{"formula": "a single Au adatom on Al(110)", "xc": "RPBE", "remark": "the same calculation in r2SCAN+rVV10 missed its lab check on metal adatoms", "adsorption energy referenced to the isolated gas-phase atom (negative if bound) [eV]": -3.493}
{"formula": "Si–Ge bond oxidation in Si(OH)3-Ge(GeH3)3 (SiGe cluster model) by aqueous H2O2", "case": "stepwise oxidation mechanism, 3 additional explicit waters, etchant concentration 1 mol/L", "xc": "ωB97M-V/C-PCM//B3LYP-D4", "remark": "this method missed its lab check", "ΔG(separated reactants → reactant complex) at 25 °C [kJ/mol]": 19.5, "Gibbs free energy of the intermediate (adduct) relative to the separated reactants at 25 °C [kJ/mol]": 85.1, "Gibbs free energy of TS2 (Ge–O bond formation, Si–Ge and O–O bond cleavage, H transfer) relative to the separated reactants at 25 °C [kJ/mol]": 85.0, "Gibbs energy ΔG of the post-reactive complex relative to the reactants at infinite separation (25 °C) [kJ/mol]": -440.3}
{"formula": "amorphous SiO2 of low density", "case": "reaction Si-O + H2 → Si-H + H-O of one molecule with one Si-O bond, at one 1.62 Å bond picked as typical, with the attacked Si bonded to 4 O, and the leaving O to 2 Si at an angle of 129° to the bond", "xc": "PBE0-D3(BJ) on r2SCAN+rVV10 geometries", "remark": "the glass is a bond-switching model", "calculated band gap E_g at Γ of the pristine host (no molecule present) [eV]": 8.21, "calculated E_g(Γ) of the cell in the reactant complex [eV]": 8.26, "calculated E_g (Γ point, TS) [eV]": 7.30, "calculated supercell band gap at Γ in the product state [eV]": 8.07}
{"formula": "clean Ge(111)-2×2 with adatoms", "case": "reaction H2O(g) → OH* + H* (dissociative adsorption; OH goes to the Ge adatom and H to the Ge rest atom) at an adatom and the nearest rest atom (bare Ge and bare Ge), 1.66 nm² cell", "xc": "HSE06-D3(BJ)//r2SCAN+rVV10", "remark": "r2SCAN+rVV10 missed its lab check on barriers", "activation energy with respect to the adsorbed reactant [eV]": 0.75, "TS energy vs. separated reactants [eV]": 0.47, "reverse activation energy [eV]": 1.22}
{"formula": "sapphire (Al2O3)", "case": "Zn substitutional on Al adjacent to a Mg substitutional on Al, charge -1, spin 1/2, about C1 symmetry, nucleus: O with 3 Al at 1.83 to 1.94 Å and 1 Zn at 1.92 Å, 3.92 Å from the atom with the most spin", "xc": "PBEsol on HSE06 geometries", "remark": "HSE06, which gave the structure, may spread the hole too far", "¹⁷O hyperfine coupling (A_xx + A_yy + A_zz)/3 [MHz]": -15.4, "anisotropic part b of the ¹⁷O hyperfine interaction (A∥ = a_iso + 2b) [MHz]": -16.2, "¹⁷O quadrupole coupling constant [MHz]": 2.76, "∫(ρ↑ − ρ↓) dV over the atom's Voronoi cell [electrons]": 0.098}
{"formula": "subsurface interstitial F under the Si-terminated hexagonal MoSi2(10-11) surface", "case": "9.8 F/nm² adlayer (7 per cell), weakest-bound atom placed in its most stable position at most 2.15 Å beneath the surface, all others adsorbed", "xc": "RPBE on rescaled rev-vdW-DF2 geometries", "remark": "the same calculation in rev-vdW-DF2 missed its lab check on pure metals; a whole plane shifted sideways, so it may depend on the slab's size; reference state: metastable, as a structure with a displaced host atom lies lower", "energy relative to adsorbed F [eV]": 4.03}
{"formula": "bixbyite In2O3", "sg": "Ia-3", "case": "Ti substitutional on In adjacent to a N substitutional on O, charge +2, C1 symmetry, local vibrational mode: the 2nd highest of 2", "xc": "HSE06 at r2SCAN's lattice", "remark": "its lab check passed, but had no case like this; may lie within the host's longitudinal optical band", "harmonic frequency [1/cm]": 679}
{"formula": "Cu(dmap)2 adsorbed on Al/Cu-terminated η2-CuAl(001) (axes b < c < a)", "case": "dmap: 1-dimethylamino-2-propoxide", "xc": "rev-vdW-DF2", "C-O bond length of the adsorbed species [Å]": 1.41, "max. C-N bond length (adsorbate) [Å]": 1.50, "Cu-N bond length of the adsorbed species [Å]": 2.20}
{"formula": "gas-phase dissociative electron attachment e⁻ + Sn(OH)(Me-amd) → Sn(Me-amd) + OH⁻", "case": "Me-amd: N,N'-dimethylacetamidinato", "xc": "CCSD(T)//ωB97X-D3(BJ)", "remark": "not checked against measurements", "0 K thermochemical limit for the reaction [eV]": 2.19}
{"formula": "polar orthorhombic (Pca21) Hf0.75Zr0.25O2 with Sc on 12.5% of the cation sites and compensating vacancies on 3.12% of the O sites", "case": "stress-free, one quasi-random Hf21Zr7Sc4O62 cell, uniform polarization reversal with the polar and spacer layers swapping roles", "xc": "HSE06 on r2SCAN+rVV10 geometries", "remark": "not checked against measurements", "ΔE_sw (switching barrier) [meV per formula unit]": 39.5}
{"formula": "rutile SnO2", "sg": "P42/mnm", "case": "N substitutional on O adjacent to a N substitutional on O, q = +2, S = 1, approximate C1 symmetry", "xc": "DD-PBE0 on HSE06 geometries", "total nitrogen spin population [electrons]": 1.64, "total oxygen spin population [electrons]": 0.23, "total tin spin population [electrons]": 0.13}
{"formula": "NiI on the Al-terminated (100) surface of NiAl", "xc": "rev-vdW-DF2", "smallest bond length between Ni of the adsorbate and Al of the surface [Å]": 2.36, "nearest-neighbour distance from adsorbate Ni to surface Ni [Å]": 2.75, "smallest bond length between I of the adsorbate and Al of the surface [Å]": 2.77, "Ni-I bond length of the adsorbed species [Å]": 2.51}
{"formula": "h-BN", "case": "B antisite on the N site adjacent to an Al substitutional on B, lattice parameters fixed at measured values, defect charge +1, total spin 1/2, approximate point group Cs", "xc": "PBEsol on HSE06 geometries", "total aluminum spin population [electrons]": 0.12, "total boron spin population [electrons]": 0.56, "total nitrogen spin population [electrons]": 0.33}
{"formula": "reaction Cu(P(CH3)3)(acac)* → Cu(acac)* + P(CH3)3* on Al-terminated θ-CuAl2(001) precovered with 16.4 H per nm²", "case": "1.83 nm² cell, acac: acetylacetonate", "xc": "optB88-vdW//rev-vdW-DF2", "remark": "the same calculation in rev-vdW-DF2 missed its lab check on clean surfaces' barriers; the surface itself rearranges; a bond is so stretched that an adsorbate may be little more than its pieces; the layer rearranges into a higher form than its reference, and a lower one may exist; an adsorbed state may be short-lived; it may split as it lands; the saddle has no imaginary mode on a rigid slab; may include a further rebuilding of the surface", "energy barrier for the surface reaction from the adsorbed initial state [eV]": 0.81}
{"formula": "reaction Zr(CH3O)(MeCp)(CH3)* → Zr(CH3O)(CH3)* + (MeCp)* on Al-terminated D023-ZrAl3(110)", "xc": "optB88-vdW//rev-vdW-DF2", "remark": "this method puts whole depositions too far uphill", "energy change of the surface reaction, each species adsorbed on its own [eV]": 0.86}
{"formula": "amorphous indium gallium oxide with an atomic In:Ga ratio of 3:1", "case": "O atom (of those within 4 Å) whose 1s level changes most at an O vacancy (charge 0)", "xc": "r2SCAN with a full core hole", "remark": "such values missed their lab check; a learned potential made the glass; some sites may ionize in a larger cell; some sites aren't minima in HSE06; some sites include a lasting rearrangement of the glass", "defect-induced shift of the O K-edge XANES centroid for the same atom (mean of the 3 sites with 3 In + 1 Ga coordination) [eV]": -0.05, "mean change in the first moment of the O K-edge absorption spectrum of each atom on introducing the defect, over the 5 O atoms bonded to 4 In [eV]": -0.12, "defect-induced shift of the O K-edge XANES centroid for the same atom (mean of the 3 sites with 1 In + 2 Ga coordination) [eV]": 0.01}
{"formula": "diamond cubic Si", "sg": "Fd-3m", "case": "S on Si's site next to Sn on Si's site, charge +1, spin 1/2, about C3v symmetry, nucleus: Si with 3 Si at 2.34 to 2.35 Å and 1 S at 2.41 Å, with the most spin, mean of 3 alike", "xc": "DD-PBE0 on HSE06 geometries", "remark": "probably depends on the cell's size", "∫(ρ↑ − ρ↓) dV over the atom's Voronoi cell [electrons]": 0.112}
{"formula": "ZnSe", "case": "Li substitutional on Zn adjacent to a Li substitutional on Zn, charge 0, Cs symmetry, atom: the defect's Li with the shorter distance to its nearest Se, with 4 Se as neighbours", "xc": "r²SCAN", "largest principal self-force constant with all other atoms frozen [eV/Å²]": 6.18, "on-site force constant along the intermediate principal axis (all other atoms fixed) [eV/Å²]": 4.43, "lowest eigenvalue of the single-atom Hessian (all other atoms frozen) [eV/Å²]": 0.83}
{"formula": "amorphous indium zinc oxide with an atomic In:Zn ratio of 2:1", "case": "Zn atom (bonded to 5 O at 1.90 to 2.48 Å), defect-free quenched configuration #4", "xc": "HSE06 on r2SCAN geometries", "remark": "such values missed their lab check; a learned potential made the glass", "electric quadrupole interaction constant C_Q(⁶⁷Zn) [MHz]": 46.6}
{"formula": "an In vacancy near the interface of pseudomorphic In0.5Ga0.5As on InP(001)", "case": "3.7 Å into the InP from interface 1, at a site bonded to 4 P", "xc": "HISS", "remark": "one site in one model; a metastable level in HSE06; the defect moves or rebonds away from this site; not converged with the cell's size; the same calculation in HSE06 missed its lab check", "thermodynamic charge-state transition energy (-1/-2) from the valence band top of In0.5Ga0.5As [eV]": 0.31}
{"formula": "4H-SiC", "sg": "P63mc", "case": "Si antisite on the C site adjacent to a Ga substitutional on Si, 4H polytype, charge 0, spin 1/2, on the hexagonal site of Si and the quasi-cubic site of C, about Cs symmetry, nucleus: Si with 3 Si at 2.15 to 2.16 Å and 1 Ga at 2.29 Å, part of the defect and with the most spin", "xc": "PBEsol on HSE06 geometries", "remark": "a mean over unlike nuclei or directions", "∫(ρ↑ − ρ↓) dV over the atom's Voronoi cell [electrons]": 0.301}
{"formula": "surface-chlorinated monoclinic HfO2(-111) (Cl coverage: 9.2 atoms/nm²)", "case": "reaction Hf(acnac)* + 3 Cl* → Hf vacancy + HfCl3(acnac)(g) (acnac = 4-iminopent-2-en-2-olate) at a top Hf atom (originally bonded to 4 O and 3 Cl), 1.31 nm² surface cell", "xc": "r2SCAN+rVV10", "remark": "not checked against measurements; includes the strain of a crowded layer; may include a rearrangement of the surface", "etch product desorption energy [eV]": 2.30}
{"formula": "beta-Si3N4", "sg": "P63/m", "case": "O on N's site next to interstitial H, on the N site with 3 Si neighbours at a mean 1.73 Å, net spin 0 μB at charge +2 and 1 μB at charge +1", "xc": "HISS", "remark": "one charge is never the lowest (negative U); the pair isn't bound at some charges; the carrier changes its orbital on the way; from an extrapolated curve; such barriers missed their lab check, and real ones can be far lower", "E_b,n (classical, CC diagram, q = +2 before capture) [eV]": 0.02, "Marcus barrier height for electron trapping at the defect with charge +2 [eV]": 0.01, "Marcus barrier for hole capture in charge state +1 [eV]": 0.57}
{"formula": "Si vacancy with added 3 H near the interface of pseudomorphic Si0.75Ge0.25 on Si(001)", "case": "in the silicon, 3.4 Å away from interface 1", "xc": "r²SCAN", "remark": "one site in one model; not checked against measurements", "binding energy (positive if bound) relative to 3 separate atoms of interstitial H 6.8 Å into the Si (Fermi level at mid-gap of Si0.75Ge0.25) [eV]": 6.98, "binding energy (positive if bound) relative to 3 separate atoms of interstitial H 6.8 Å into the Si (Fermi level at the CBM of Si0.75Ge0.25) [eV]": 5.87}
{"formula": "monoclinic ZrO2", "case": "native O interstitial adjacent to a Ge substitutional on Zr, charge +1, spin 1/2, about C1 symmetry, nucleus: Zr with 8 O at 2.05 to 2.84 Å, 2.84 Å from the atom with the most spin", "xc": "r2SCAN on HSE06 geometries", "remark": "the isotropic part lacks core polarization; in a test radical the isotropic part was over 25% off the all-electron value", "anisotropic component (A∥ − A_iso)/2 of the ⁹¹Zr hyperfine tensor [MHz]": 0.25}
{"formula": "wurtzite GaN", "sg": "P63mc", "case": "Mn on Ga's site next to interstitial Be, charge +2, Cs symmetry, local vibrational mode: the 4th highest of 7, mostly of atoms other than the defect's Be, in a phonon gap", "xc": "r²SCAN", "proportion of the vibrational mode's kinetic energy carried by an N neighbour 1.68 Å away from the Be of the defect (greater share of 2 such neighbours)": 0.37, "KE(N)/KE(mode) for N at 1.68 Å from defect Be (lower ratio of 2 such atoms)": 0.36, "fraction of the mode's kinetic energy on one N atom 1.64 Å from the defect Be atom": 0.16}
{"formula": "Si42C10O64 model of amorphous silicon oxycarbide containing 9 at.% carbon and no hydrogen", "case": "reaction Si-C + CH3OH → Si-OCH3 + H-C of one molecule with one Si-C bond, on average for 3 bonds taken as representative", "xc": "rev-vdW-DF2 on r2SCAN+rVV10 geometries", "remark": "barely checked against measurements; the glass is a bond-switching model; probably about 0.2 eV too low, to judge by coupled cluster on molecules", "energy of the transition state with respect to the separated reactants (free molecule and glass) [eV]": 2.82}
{"formula": "polar orthorhombic (Pca21) ZrO2 with S on 3.12% of the anion sites", "case": "stress-free, Zr32O62S2 cell, uniform polarization reversal through the tetragonal structure", "xc": "r2SCAN+rVV10", "remark": "the tetragonal structure is distorted", "volume per cation site (TS) [Å3]": 35.04, "calculated band gap (at the transition state) [eV]": 2.7}
{"formula": "orthorhombic Hf0.5Zr0.5O2 between TiN(111) electrodes", "case": "Hf atom (bonded to 5 O at 2.01 to 2.20 Å and 1 Ti at 3.43 Å; 2.5 Å from the defect's centre; 2.8 Å into the orthorhombic Hf0.5Zr0.5O2 from the electrode's outer plane that the polarization points away from) at an O vacancy (1.4 Å outside the electrode's outer plane that the polarization points away from) in a stack", "xc": "r²SCAN", "remark": "one small model of the interface; the stack's own moments are left out", "hafnium net charge from Bader partitioning of the ground-state density [e]": 1.99, "electron gain on the core-hole atom in bands within about 1 eV of the Fermi level": 0.58}
{"formula": "amorphous indium gallium oxide with an atomic In:Ga ratio of 1:2", "case": "O atom (bonded to 1 In and 3 Ga; 2.75 Å from the defect) at an O vacancy (charge 0; the missing O was bonded to 3 In and 1 Ga; nearest metals In at 1.7 Å, Ga at 2.1 Å, In at 2.3 Å, In at 2.4 Å and Ga at 3.0 Å)", "xc": "r²SCAN", "remark": "such values missed their lab check; a learned potential made the glass", "¹⁷O quadrupole coupling C_Q (eQV_zz/h) [MHz]": -1.64, "asymmetry parameter of the nuclear quadrupole interaction": 0.66}
{"formula": "reaction chd* → cyclo[CH2CHCHCHCHCH]* + H* on Ir(111) precovered with 2.5 Me-amd per nm²", "case": "1.61 nm² cell, Me-amd: N,N'-dimethylacetamidinate, chd: 1,3-cyclohexadiene", "xc": "r2SCAN+rVV10//rev-vdW-DF2", "remark": "the same calculation in rev-vdW-DF2 missed its lab check on clean surfaces' barriers; any barrier to entering the layer is left out", "E_TS relative to the gas-phase reactant [eV]": -1.40}
{"formula": "vacant O site near the boundary between non-crystalline Y2O3 and non-crystalline SiO2", "case": "d = 2.7 Å from interface 1 into a-Y2O3, local coordination 4 × Y", "xc": "HSE06", "remark": "one site in one model; the defect moves or rebonds away from this site; a lower structure may be missing; this method missed its lab check; includes rebonding", "mass-weighted displacement ΔQ between charge states +2 and 0 [amu^½ Å]": 18.2}